First-principles data

Formula & Space group & Theory & Result \\
\hline
Pt₆Y₂B & Fm-3m & PBEsol & density of states within about 0.2 eV of the Fermi level 0.638 states/eV per atom \\
SnSrBa & F-43m & HSE06 & electron effective mass 0.84 m_e \\